First-principles data

According to DFT (r2SCAN), K2Ti(OH)6 [R-3, No. 148] has a modulus of rigidity of 20 GPa and a Young's modulus of 51 GPa.

At the DFT (r2SCAN) level, Mn3P [I-4, No. 82] shows a modulus of rigidity of 62 GPa and a Young's modulus of 147 GPa.

According to DFT (r2SCAN), Ti3SnO8 [P2, No. 3] has a modulus of rigidity of 92 GPa and a Young's modulus of 242 GPa.

At the r²SCAN+rVV10 level, ZnC2O4 (zinc oxalate) [P2_1/c, No. 14] shows a modulus of rigidity of 40 GPa and a Young's modulus of 98 GPa.

According to DFT (r2SCAN), Cu2InBS4 [I-4] has a modulus of rigidity of 39 GPa and a Young's modulus of 102 GPa.

According to DFT (r2SCAN), Ca3Pd [Pnma] has a modulus of rigidity of 14 GPa and a Young's modulus of 36 GPa.

According to DFT-PBEsol, Fe2Co3Al [P-3m1, No. 164] has a modulus of rigidity of 109 GPa and a Young's modulus of 278 GPa.

At the r²SCAN+rVV10 level, Hg3Bi4Sb2 [P-1] shows a modulus of rigidity of 10 GPa and a Young's modulus of 27 GPa.

At the DFT (r2SCAN) level, Hf2NbFe8Al [P3m1, No. 156] shows a modulus of rigidity of 87 GPa and a Young's modulus of 218 GPa.

At the DFT (r2SCAN) level, Ta2V3Si [P6_3/mmc, No. 194] shows a modulus of rigidity of 76 GPa and a Young's modulus of 203 GPa.

At the DFT (r2SCAN) level, Sc3As2 [Pnma] shows a modulus of rigidity of 58 GPa and a Young's modulus of 144 GPa.

According to DFT (r2SCAN), NbMo2O6 [P4_2/mnm, No. 136] has a modulus of rigidity of 91 GPa and a Young's modulus of 240 GPa.

At the DFT (r2SCAN) level, Ag2GaBS4 [I-4, No. 82] shows a modulus of rigidity of 21 GPa and a Young's modulus of 58 GPa.

At the DFT (r2SCAN) level, MgCoGa [P4_122, No. 91] shows a modulus of rigidity of 66 GPa and a Young's modulus of 163 GPa.

According to DFT (r2SCAN), FePd6Bi [P4/mmm] has a modulus of rigidity of 51 GPa and a Young's modulus of 139 GPa.

At the DFT-PBEsol level, Mg2Ti5C3 [R-3m, No. 166] shows a modulus of rigidity of 43 GPa and a Young's modulus of 115 GPa.

According to DFT (r2SCAN), BaNi2Cu3 [Cmcm] has a modulus of rigidity of 34 GPa and a Young's modulus of 91 GPa.

At the r²SCAN+rVV10 level, Mg3O2(OH)2 [P-3m1, No. 164] shows a modulus of rigidity of 60 GPa and a Young's modulus of 148 GPa.

At the DFT (r2SCAN) level, Mn5Co3 [Cmmm, No. 65] shows a modulus of rigidity of 99 GPa and a Young's modulus of 241 GPa.

At the DFT (r2SCAN) level, VCo5 [Cmmm, No. 65] shows a modulus of rigidity of 105 GPa and a Young's modulus of 265 GPa.

According to DFT (r2SCAN), NaInSe2 [R-3m] has a modulus of rigidity of 27 GPa and a Young's modulus of 67 GPa.

According to r²SCAN+rVV10, CsLi2Bi [Pmmn, No. 59] has a modulus of rigidity of 10 GPa and a Young's modulus of 24 GPa.

According to DFT (r2SCAN), NbV2O6 [P1, No. 1] has a modulus of rigidity of 64 GPa and a Young's modulus of 169 GPa.

At the DFT (r2SCAN) level, Ga2Si2O7 [P2_1/c, No. 14] shows a modulus of rigidity of 71 GPa and a Young's modulus of 181 GPa.

At the r²SCAN+rVV10 level, NH4HCO2 [Pc, No. 7] shows a modulus of rigidity of 9 GPa and a Young's modulus of 23 GPa.

At the DFT (r2SCAN) level, Mn8Si2B3 [Pmmn, No. 59] shows a modulus of rigidity of 115 GPa and a Young's modulus of 275 GPa.

At the r²SCAN+U level, K2Zr2O5 [Pnna] shows a modulus of rigidity of 43 GPa and a Young's modulus of 110 GPa.

According to DFT (r2SCAN), CaScSb [I4/mmm, No. 139] has a modulus of rigidity of 34 GPa and a Young's modulus of 85 GPa.

At the DFT (r2SCAN) level, Pt12Si5 [P4/n] shows a modulus of rigidity of 45.8 GPa and a Young's modulus of 128 GPa.

At the DFT (r2SCAN) level, LiY2GaO [P4/mmm] shows a modulus of rigidity of 65 GPa and a Young's modulus of 156 GPa.

According to DFT-PBEsol, CaY2O [R-3m, No. 166] has a modulus of rigidity of 20.7 GPa and a Young's modulus of 55 GPa.

At the DFT-PBEsol level, GdHg3 [P6_3/mmc, No. 194] shows a modulus of rigidity of 18 GPa and a Young's modulus of 51 GPa.